Computed values

CuGe2P3 (Cc), temperature: 600, bands: hse06, carriers: electrons, doping: 19 by AMSET without the carriers' screening of phonons (r²SCAN's bands fitted to HSE06's, with spin-orbit coupling) -> share of polar phonons in the pure crystal's scattering of electrons at 600 K 73 %, rate at which polar phonons scatter electrons in the pure crystal at 600 K 7.4 per ps, Seebeck coefficient with 10¹⁹ electrons per cm³ at 600 K by AMSET -255 μV/K
KNbS2 (P63/mmc), (0001) surface by DFT-r2SCAN (remark: may be polar) -> surface energy 1.2 J/m²
PdVB5P6O26 (P2) by DFT-r2SCAN -> density 3.00 g/cm³, energy above competing phases 47 meV/atom, cohesive energy 5.76 eV/atom
Li2Sr5Ca10Si4S18 (R-3m) by r²SCAN+rVV10 -> energy of formation -2.1 eV per atom
GdScWO6 (Pna21) by DFT-r2SCAN (remark: the magnetic order is undecided) -> net moment 0.0 μB per atom
scandium orthoaluminate (ScAlO3) (R3m), (01-18) surface plane by DFT-r2SCAN (remark: may be polar) -> surface energy 1.5 J/m²
Sc3Pt2AuSnSb2 (P3m1) by DFT-r2SCAN -> volume 22 Å³ per atom
molybdic anhydride (MoO3) (P21), wavelength: 355, thickness: 2000, diameter: 50, bias: 3, gap: HSE06, bands: semilocal by AMSET (on r²SCAN's bands) (remark: without piezoelectric scattering) -> mobility of electrons in the photodiode 43.4 cm²/(V s), mobility of holes in the photodiode 7.2 cm²/(V s)
Ir2Si3Te3 (R-3) by r²SCAN+rVV10 -> net moment 0.0 μB per atom
ordered NaMg0.5Zn0.5P (Pna21) by DFT-r2SCAN -> net moment 0.0 μB per atom
TlScSe2 (R-3m) by DFT-HSE06 -> calculated band gap 1.0 eV
B2 IrAl (Pm-3m), (110) surface by DFT-r2SCAN -> work function 5.1 eV
CsRbCdSnTe4 (P-42c), (100) surface plane by r²SCAN+rVV10 -> surface energy 0.3 J/m²
Ta2V4O9 (P-3c1) by DFT-r2SCAN -> density 7.16 g/cm³, energy above competing phases 7 meV/atom, cohesive energy 6.69 eV/atom
ordered K2AgIn0.5Al0.5As2 (C2/m) by r²SCAN+rVV10 -> net moment 0.0 μB per atom
FeF3 (Pm-3m) by r²SCAN+U -> net moment 0.0 μB per atom
Ru2ZnIn4Sn (P42/m) by DFT-HSE06 -> net moment 0.0 μB per atom
Hf4CN3 (I4/mmm) by DFT-r2SCAN -> energy of formation -1.7 eV per atom
SrIr2O4 (Pnma) by a learned potential, at 300 K with vibrations, on a structure that the potential relaxed and DFT didn't -> volume at 300 K with vibrations by a learned potential 11.67 Å³ per atom
germanium disulphide (GeS2) (P42/nmc) by r²SCAN+D4 -> calculated Kane energy of the transition across the least direct gap 1.40 eV
orthorhombic calcium metastannate by DFT-HSE06 -> calculated band gap 4.2 eV [experiment: optical gap = 4.44 eV (perovskite)]
Zn3WS4 (P-43m) by DFT-r2SCAN -> volume 20 Å³ per atom
ordered AgIn0.5Al0.5O2 (P-3m1) by phonons at Γ and the response to a field (r²SCAN) -> static permittivity, as AMSET was given it 9.8, polar phonon's effective energy 63 meV
ScTi2B4C (P63/mmc), (10-15) surface by DFT-r2SCAN -> surface energy 3.0 J/m²